Calculations on the (110) surface of K3Sb2 (space group C2/c) (12.9 Å film) with DFT (r2SCAN) yield a work function of 2.47 eV.